When B4AsSb3 [R3m, No. 160] is calculated with PBEsol, the volume per atom is 16.8 Å3/atom. When Ga2BP3 [Cmc2_1, No. 36] (uniaxial strain ε = +0.75% along [010]) is calculated with r²SCAN, the strain energy per atom is 0.627 meV atom⁻¹ and the applied uniaxial stress (σ > 0 for tension) is 1.566 GPa. When MgGePAs [I212121] (on the lattice of MgSnPAs) is calculated with r²SCAN, the lowest zone-centre optic mode frequency (negative when imaginary) is 103.9 1/cm. When Mg6SnO8 [Fm-3m] is calculated with r²SCAN, the E_form is -2.69 eV per atom. When HfTiN2S [I4mm, No. 107] (+0.5% isotropic strain within the (001) plane) is calculated with PET-OMAD-S (machine-learned potential) (remark: without LO-TO splitting), the highest optical phonon frequency at Γ is 654 1/cm. We ran LDA on BaSr [Fd-3m] and found that its DOS near EF (about ±0.2 eV) is 1.569 states/eV per atom and its mean Fermi speed is 2.345 10⁵ m/s. We ran r2SCAN+D3(BJ) on Mg2Al2Te4Se [P-3m1, No. 164] (uniaxial strain ε = +1% along [1-100]) and found that its strain energy per atom is 0.577 meV atom⁻¹ and its applied uniaxial stress (σ > 0 for tension) is 0.651 GPa. When ZrTiV2S8 [C2/m, No. 12] is calculated with rVV10, the DOS near EF (about ±0.4 eV) is 0.523 states/eV per atom, the spin polarization near EF is 67.16 %, the Hill shear modulus is 26.90 GPa, the polycrystalline Young's modulus (Hill) is 66.66 GPa, the ω_max(Γ) of the simulation cell is 345.9 1/cm and the largest on-site spin moment is 0.988 Bohr magnetons. We ran r²SCAN on Rb2Sb2STe3 [P1, No. 1] and found that its relative permittivity εr (electronic contribution, averaged over directions) is 6.390 and its isotropically averaged refractive index n(λ → ∞) is 2.528. When Cu2MgGeS2Te2 [Fmm2, No. 42] (fixed Cu2CdGeS2Te2 cell) is calculated with HSE06, the theoretical E_gap is 1.02 eV. When ordered PtSe0.5S0.5 [Fmmm, No. 69] (-2.25% uniaxial deformation along [100], cell otherwise fixed) is calculated with rev-vdW-DF2, the lowest zone-centre optic mode frequency (negative when imaginary) is 63.82 1/cm. When Ni4AuCuSn2 [Amm2, No. 38] is calculated with HSE06, the DOS near EF (about ±0.2 eV) is 0.356 states/eV per atom. When LiIn2PS2 [I-4m2, No. 119] is calculated with GAM, the volume per atom is 24.6 Å3/atom. When Zn2Ge2P3Sb [C2, No. 5] (uniaxial strain ε = -2.4% along [010]) is calculated with r²SCAN, the strain energy per atom is 3.367 meV atom⁻¹ and the applied uniaxial stress (σ > 0 for tension) is -2.019 GPa. We ran PBEsol on BaNi2Si [R-3m] and found that its E_form is -0.47 eV per atom. We ran GFN1-xTB (tight binding) on ordered Sn0.25Si0.125Ge0.625 [Cm, No. 8] and found that its ω_max(Γ) of the simulation cell is 343.3 1/cm and its mixing energy relative to SnSi3 and SnGe3 in the Cm structure is -42.20 meV atom⁻¹. We ran r²SCAN on ordered Ta0.5Nb0.5As [Imm2, No. 44] (remark: without LO-TO splitting) and found that its highest optical phonon frequency at Γ is 266 1/cm. We ran PBEsol on ZrMnPt [P4/nmm, No. 129] (remark: not the ground state) and found that its polycrystalline shear wave velocity is 2.197 km s⁻¹ and its Debye temperature from elastic wave velocities is 286.3 K. We ran r²SCAN on K2Mg2Si2O7 [P-31m, No. 162] and found that its E_form is -2.82 eV per atom. We ran r²SCAN on BiGa2Al3As6 [P3m1, No. 156] and found that its volume per atom is 24.7 Å3/atom. We ran vdW-DF2 on HfPdCuGa [F-43m, No. 216] and found that its volume per atom is 17.1 Å3/atom. When CdZn5S4Se2 [P3m1, No. 156] is calculated with r2SCAN+D3(BJ), the electron band mass is 0.17 m₀. We ran MVS on YAlN2 [P3m1] (+3% uniaxial strain along [1-100]) and found that its theoretical smallest valence-to-conduction band gap at the same k-point is 2.974 eV. When PdPbF6 [R-3, No. 148] is calculated with evGW0@r2SCAN, the theoretical E_gap is 5.04 eV.